- sliding α-In$_{2}$Se$_{3}$ vdW bilayer (inner cation planes fourfold coordinated, initial stacking AcBbA BcCaB, final stacking AcBbA CaAbC), stacking order: bottom → top, anions: uppercase: rev-vdW-DF2 (remark: not checked against measurements; a layer's own planes slip at some shifts, so it may keep its form only by symmetry; sensitive to the choice of valence shells; a change to the β form may be easier than sliding) sliding activation barrier E$_{a}$ 20.43 meV per unit cell, interlayer sliding barrier per unit area 1.433 meV Å⁻²
- bilayer of α-In2Se3-type Ga2Se3 (fourfold side down) sliding from AbBcA BcCaB to AbBcA CaAbC stacking, stacking order: bottom → top, anions: uppercase: rev-vdW-DF2 (remark: not checked against measurements; rough, as the gap is nearly or fully closed; sensitive to the choice of valence shells; a change to the β form may be easier than sliding) sliding barrier (out of AbBcA BcCaB stacking) 22.04 meV per unit cell, sliding barrier per area (out of AbBcA BcCaB stacking) 1.755 meV/Å², sliding barrier (out of AbBcA CaAbC stacking) 12.24 meV per unit cell